Relaxed structures from a DFT study of the aqueous cleavage of the Si-H bond of SiH(OH)2-H by water; 3 further explicit waters

They can include metastable forms and fragments. Learned potentials proposed many of the starting structures.

The products' complex (12 H, 6 O and 1 Si atoms, singlet), relaxed in B3LYP-D4 in a continuum of water:
19
pbc="F F F"
O 1.003 -0.132 1.562
Si -0.014 1.186 1.54
O -1.401 0.659 0.857
H -1.723 -2.311 1.336
O 0.832 -2.002 -0.508
O -0.847 -0.216 -1.666
O 0.801 1.988 -1.918
O 0.681 2.432 0.744
H 1.93 0.008 1.809
H -0.315 1.645 2.902
H -1.352 0.329 -0.076
H 0.389 -2.797 -0.177
H 0.929 -1.42 0.28
H -0.281 -0.98 -1.381
H -1.474 -0.561 -2.319
H -1.864 -3.048 1.465
H 0.232 1.185 -1.978
H 1.673 1.704 -2.233
H 0.801 2.331 -0.24

An intermediate (12 H, 6 O and 1 Si atoms, singlet), relaxed in B3LYP-D4 in a continuum of water:
19
pbc="F F F"
O 0.457 -1.684 2.817
Si 0.688 -1.205 1.187
O 2.098 -0.332 0.671
H 1.349 -2.551 0.914
O 1.461 1.428 -1.294
O -2.603 2.065 -0.56
O -0.884 0.425 -1.619
O -0.514 -1.522 -0.062
H 0.009 -1.008 3.348
H -0.009 0.13 1.418
H 2.831 -0.912 0.409
H 2.062 1.303 -2.046
H 1.79 0.812 -0.583
H -2.501 2.094 0.406
H -3.523 1.79 -0.705
H 0.034 0.885 -1.577
H -1.565 1.055 -1.203
H -0.386 -2.363 -0.529
H -0.794 -0.41 -0.992
